splitting of chemisorbed SiHBr into adsorbed SiH and a bromine adatom on Si-terminated Mo5Si3(110)
functional: rev-vdW-DF2
Si-Br bond length in the transition state (breaking bond): 2.69 Å
magnitude of the imaginary frequency at the transition state in the rigid-slab approximation: 89 cm⁻¹
Bader charge on the adsorbate in the transition state (net): -0.37 e
ZPVE correction to the forward barrier height: -0.02 eV